DFT results

hexagonal Sr₂NiAuP₂ in P6̄m2 was studied in GGA-PBEsol (remark: without LO-TO splitting), where its highest phonon wavenumber at q = 0 (without LO–TO splitting) equals 322 1/cm.
Zr2NiAu in P4mm was studied in GGA-PBEsol (remark: without LO-TO splitting), where its highest phonon wavenumber at q = 0 (without LO–TO splitting) equals 224 1/cm.
Within HSE06 hybrid DFT, L12 titanium trialuminide in Pm3̄m (remark: without LO-TO splitting) is found to have a highest phonon wavenumber at q = 0 (without LO–TO splitting) of 354 1/cm.
orthorhombic MgB₂C₂ in Pnnm (under 10 GPa pressure) was studied in r2SCAN meta-GGA (remark: without LO-TO splitting), where its highest phonon wavenumber at q = 0 (without LO–TO splitting) equals 1208 1/cm.
Within DFT-LDA, trigonal SnPbSi₂Te₆ in P312 (remark: without LO-TO splitting) is found to have a highest phonon wavenumber at q = 0 (without LO–TO splitting) of 470 1/cm.
Within GGA-PBEsol, AuIn2Ag2Sb in R-3m (remark: without LO-TO splitting) is found to have a highest phonon wavenumber at q = 0 (without LO–TO splitting) of 148 1/cm.
Within GGA-PBEsol, TaMnIr2 in I-4m2 (remark: not the ground state; without LO-TO splitting) is found to have a highest phonon wavenumber at q = 0 (without LO–TO splitting) of 236 1/cm.
Within rVV10, trigonal TaWS₃Te in P3m1 (under uniaxial strain of +3% in the [11̄00] direction, other dimensions fixed) (remark: without LO-TO splitting) is found to have a highest phonon wavenumber at q = 0 (without LO–TO splitting) of 371 1/cm.
linzhiite (iron disilicide) (uniaxially strained by +1% along [001]) was studied in PET-OMat-S (machine-learned potential) (remark: without LO-TO splitting), where its highest phonon wavenumber at q = 0 (without LO–TO splitting) equals 517 1/cm.
Within GGA-PBEsol, cubic ordered Sr₀.₇₅Ba₀.₂₅O in Pm3̄m (remark: without LO-TO splitting) is found to have a highest phonon wavenumber at q = 0 (without LO–TO splitting) of 292 1/cm.
tetragonal PbGeP₂ in I4̄2d was studied in DFT-LDA (remark: without LO-TO splitting), where its highest phonon wavenumber at q = 0 (without LO–TO splitting) equals 375 1/cm.
Within GGA-PBEsol, monoclinic HfTaPt₁₀ in C2/m (-3% equibiaxial strain in (001), other strain components zero) (remark: without LO-TO splitting) is found to have a highest phonon wavenumber at q = 0 (without LO–TO splitting) of 217 1/cm.
monoclinic NbV₃Pd₈ in C2/m was studied in PET-OMat-S (machine-learned potential) (remark: without LO-TO splitting), where its highest phonon wavenumber at q = 0 (without LO–TO splitting) equals 221 1/cm.
trigonal BaCdO₂ in P3₁21 was studied in GGA-PBEsol (remark: without LO-TO splitting), where its highest phonon wavenumber at q = 0 (without LO–TO splitting) equals 538 1/cm.
Within SG4, rhombohedral PdSnS₂ in R3̄m (remark: without LO-TO splitting) is found to have a highest phonon wavenumber at q = 0 (without LO–TO splitting) of 231 1/cm.
orthorhombic Ir₂PdCd₃ in Cmmm was studied in r2SCAN meta-GGA (remark: without LO-TO splitting), where its highest phonon wavenumber at q = 0 (without LO–TO splitting) equals 193 1/cm.